1. MgCdZn2O4 [Pm]: MS2 (remark: doubtful: it includes the strain energy of another functional's geometry) enthalpy of mixing ΔH_mix from the Pmc21 end members MgZnO2 and CdZnO2 16.00 meV atom⁻¹